| formula | system | theory | carbon-13 contact hyperfine coupling [MHz] | dipolar part of the ¹³C hyperfine interaction, (A∥ − A_iso)/2 [MHz] | Voronoi spin population of the atom [electrons] | net s-electron spin within the atom's projector augmented-wave sphere [electrons] | atomic p spin population ρ_p (PAW sphere) [electrons] |
|---|---|---|---|---|---|---|---|
| cubic diamond (C) | defect pair of substitutional Be and substitutional Sn, charge +1, spin 1/2, about Cs symmetry, nucleus: C with 4 C at 1.52 to 1.56 Å, 1.52 Å from the atom with the most spin, mean of 2 alike | HSE06 | -7.08 | 2.78 | 0.014 | -0.001 | 0.009 |
| 4H-SiC | Pt in an interstitial position, 4H polytype, charge -1, spin 1/2, about C1 symmetry, nucleus: C with 3 Si at 1.79 to 1.91 Å and 1 Pt at 2.02 Å, 2.39 Å from the atom with the most spin | HSE06 | 27.7 | 8.52 | 0.086 | 0.005 | 0.045 |